Computed values

With GGA-PBEsol, we obtain for Ni7Fe5 in C2/m, No. 12 an E_f of -0.03 eV per atom.

With r2SCAN+D3(BJ)+SOC, we obtain for ScLaSe2 in R-3m, No. 166 a calculated electronic band gap of 0.00 eV.

Calculations on Ca on the Bi site (site 2 of 2) in Bi3Se4 in R-3m, No. 166 (1 in 12) with optB88-vdW yield a DOS near E_F (about ±0.4 eV) of 0.318 states/eV per atom.

With GGA-PBEsol, we obtain for Cr5P4 in I4/m, No. 87 a DOS near E_F (about ±0.4 eV) of 0.609 states/eV per atom.

With r2SCAN+rVV10, we obtain for the (010) face of AlCo2Zr2 in Immm, No. 71 (15.6 Å film) a surface formation energy of 2.43 J/m2.

With r2SCAN+rVV10, we obtain for a neutral Mn monovacancy in MnYC2 in P6_3/mmc, No. 194 (32-atom cell) a DOS near E_F (about ±0.4 eV) of 0.339 states/eV per atom, a spin polarization near the Fermi level of 6.43 %, a total spin magnetic moment of the cell of 19.27 μB and a largest local spin magnetic moment μ_spin of 3.013 μB.

With DFT-LDA, we obtain for a (100)-oriented slab of Bi3Pd2Sr2 (about 11 Å thick (on the ordered crystal's own axes), with Sb for the outermost Bi) an E_vac − E_F of 3.00 eV.

Calculations on the (11-20) face of CdMg4Te5 in R3m, No. 160 (9.1 Å film) with GGA-PBEsol yield a VBM depth below vacuum of 5.74 eV.

With r²SCAN, we obtain for the (001) surface of SrLa2SnO6 in P21/c (6.0 Å film) a calculated min. direct gap of 2.874 eV.

With rev-vdW-DF2, we obtain for Mg on the Pt site in L1₂-ordered AgPt3 (1 in 24) (remark: doubtful: it includes the strain energy of another functional's geometry) a substitutional energy of -1.67 eV.

With MGGAC, we obtain for MgFe2 in P63/mmc a total magnetic moment per atom of 1.68 μB per atom.

With EV93, we obtain for the (010) face of AlIn4P2Sb3 in Cm, No. 8 (8.7 Å film) a VBM depth below vacuum of 4.59 eV.

Calculations on a neutral Nb monovacancy in Mo2WNbSi8 in P4/mmm, No. 123 (48-atom cell) with r²SCAN yield an average outward displacement of the defect's nearest neighbors of -0.036 Å and a maximum displacement of a host atom from its unrelaxed position of 0.060 Å.

With r²SCAN, we obtain for Cd2PbRbCsSe4 in Cm, No. 8 an average volume per atom of 32.6 Å³ per atom.

Calculations on a neutral Mo vacancy (15-fold site) in Mo9NiSi6 in C2 (32-atom cell, from the pure elements) with PET-OMat-S (machine-learned potential) yield a formation enthalpy of 1.89 eV.

With optPBE-vdW, we obtain for the (10-10) face of Ca6Ba in R-3, No. 148 (14.2 Å film) a DOS near E_F (about ±0.2 eV) of 1.445 states/eV per atom.

With r²SCAN, we obtain for a neutral Cr vacancy in CrCoB in Fmmm (36-atom cell, from the pure elements) (remark: doubtful) a formation enthalpy of 0.72 eV.

Calculations on a two-dimensional crystal of Sn3V2S10 in C2/m, No. 12 (2 layers) with HSE06+D3(BJ) (remark: doubtful: the cells may be in different spin or electronic states, so their differences needn't come from the stated change) yield a largest local spin magnetic moment μ_spin of 1.165 μB.

Calculations on P substituting for As in BaRh2GaAs in I4mm (1 in 5) with PET-OMat-S (machine-learned potential) yield a substitutional energy of -0.53 eV.

Calculations on SrRuOsO6 in P312 with SevenNet-l3i5 (machine-learned potential) yield a K_0 of 85 GPa.

With HSE, we obtain for the (11-20) surface of TaAs in P63/mmc (10.0 Å film) a calculated electronic band gap of 0.00 eV.

Calculations on Al on the Ge site in chalcopyrite cadmium germanium arsenide in I-42d, No. 122 (1 in 10) with r²SCAN yield an a of 5.976 Å, a cell parameter along the c axis of 11.30 Å, a mean distance between the dopant and its 4 nearest neighbours of 2.448 Å and a ΔV/V (per-atom volumes) of -0.089 %.

With HSE, we obtain for O on the F site (site 3 of 4) in VNaF4 in P2_1/c, No. 14 (1 in 32) a calculated occupied-unoccupied gap of 2.125 eV, a total spin magnetic moment of the cell of 15 μB and a largest local spin magnetic moment μ_spin of 1.625 μB.

With rVV10, we obtain for PbCa2I6 in P-31m, No. 162 an electron band mass of 0.80 mₑ.

Calculations on BiPdAs in P2_13, No. 198 with r2SCAN+SOC yield a calculated electronic band gap of 0.00 eV.

With HSEsol, we obtain for the (010) face of MnNaRb2O4 in P2_1/m, No. 11 (14.9 Å film) a VBM depth below vacuum of 5.23 eV.

Calculations on As on the Si site in Ge5Si in P31m, No. 157 (8.33% As) with r²SCAN yield an a of 6.901 Å, a cell parameter along the c axis of 6.528 Å, a mean distance between the dopant and its 4 nearest neighbours of 2.506 Å and a ΔV/V (per-atom volumes) of 0.719 %.

With GGA-PBEsol, we obtain for PdLa3 in Cmcm, No. 63 a Debye temperature Θ_D from the average sound velocity of 158.4 K.

With r2SCAN+rVV10, we obtain for GaAl3P2As2 in P3m1 an average volume per atom of 21.5 Å³ per atom.

Calculations on Ti11Sb5 in C2, No. 5 with r²SCAN yield an a of 11.79 Å, a cell length b of 10.51 Å and a cell parameter along the c axis of 5.332 Å.

With optB86b-vdW, we obtain for neutral antisite I on the Bi sublattice in BiYO2I2 in P4mm, No. 99 (24-atom cell, from the pure elements) (remark: doubtful: it includes the strain energy of another functional's geometry) a formation enthalpy of 3.80 eV.

With HSE, we obtain for the (010) face of CdGePAs in Cc, No. 9 (12.4 Å film) a calculated min. direct gap of 1.673 eV.